Calculations on the band of the O-H stretch of OH bonded to Si (one mode per cell) at the reacting site before the step Hf-O-H* + TiCl4 → Hf-O-TiCl3* + HCl (earlier: HfCl4 binds at O-H and loses Cl as HCl, then H2O replaces the grafted group's Cl with OH, releasing HCl (three times)) on (101) surface of α-cristobalite SiO2 with 4.9 Q³ silanols/nm² (slab model with a cell area of 1.6 nm²) with DFT (PBEsol) (remark: not checked against measurements; rough, from few k-points) yield an infrared intensity (per cell, summed over both in-plane directions) of 200 km/mol. With r2SCAN+rVV10, we obtain for the band of the bend of SiH bonded to three Si (the higher in wavenumber of 2 such; 2 modes per cell) at the reacting site after the step Ge2H6(g) → GeH3* + GeH3* (at two bonded surface atoms (bare Si and bare Ge)) on Si(110) surface with all other sites capped by H (slab model with a cell area of 1.3 nm²) (remark: not checked against measurements; the product may have lower forms) an infrared intensity (per cell, field normal to the surface) of 0.1 km/mol. Calculations on the band of the Ga-O stretch of OH bonded to Ga and Hf (mixed with the Hf-O stretch of OH bonded to Ga and Hf; one mode per cell) at the reacting site after the step O-HfCl3* + H2O → O-HfCl2(OH)* + HCl (earlier: HfCl4 binds at O-H and loses Cl as HCl) on amorphous InGaZnO4 surface model (OH coverage = 6.9 nm⁻²) (slab model with a cell area of 1.2 nm²) with DFT (PBEsol) (remark: not checked against measurements; one small patch, and a learned potential made the glass; other bonds also changed, which the equation doesn't show; the product may have lower forms; less sure, as it couples to atoms that were held; rough, from few k-points) yield an infrared intensity (per cell, summed over both in-plane directions) of 28 km/mol. With rev-vdW-DF2, we obtain for the band of the bend of NH bonded to two Si (the lower in wavenumber of 2 such; one mode per cell) at the reacting site after the step N-H* + MoF6 → N-MoF5* + HF on β-Si3N4(0001) with 6.0 NH2 and 6.0 NH per nm² (1.5 nm² cell) (remark: not checked against measurements; other bonds also changed, which the equation doesn't show; the product may have lower forms) an infrared intensity (per cell, field normal to the surface) of 0.1 km/mol.